crystal & symmetry & functional & result \\
\hline
tetragonal Hf5Te4 & I4/m, No. 87 & PBEsol & plasma energy 2.7 eV; root mean square Fermi speed 0.33 ×10⁶ m/s; states of both spins at Fermi level 0.61 per eV per atom; electron phonon coupling lambda 0.40; transport electron phonon coupling 0.41; phonon energy below which half of the transport coupling lies 11 meV \\
ThOs2Si2 & I4/mmm & r2SCAN & plasma energy (a) 3.5 eV; plasma energy (c) 5.6 eV \\